DFT results

- β-Si3N4(0001) surface with 6.0 F and 6.0 NH per nm², Zr atom (in C6H18N3Zr; bonded to 3 N, and to F of the surface) of reacted Zr(NMe2)4 (split into C6H18FN3Zr (with F from the slab, with no bond to the surface) and C2H6N (on Si)), coverage 0.67 × 10¹⁴ cm⁻²: r2SCAN+rVV10 (remark: other products may be lower) bond distance R(Zr–N) 2.03 Å, Zr–F bond length to the surface 1.99 Å, height h above the top non-H atom of the adsorbate-free slab 2.4 Å